Simulation summary

crystal & space group & functional & calculated bandgap [eV] \\
\hline
Li8PNH2 & I-4 & B3LYP & 2.93 \\